rhombohedral lanthanum iron silicide (LaFeSi2) (R-3m, #166), (11-20)-oriented surface, 3.9 Å thin film by r2SCAN -> vacuum work function 3.58 eV
rhombohedral intermetallic RhPt3(10-10) surface (R-3m, #166), 7.9 Å thin film by HSE06 -> vacuum work function 5.47 eV
Hf3SnSe6Te2 (Cm), sheet, 1 layer by r2SCAN+D3(BJ) (remark: doubtful) -> vacuum work function 5.53 eV
HfMoGe (Pnma), (001) surface, 4.1 Å film by r2SCAN -> vacuum work function 4.43 eV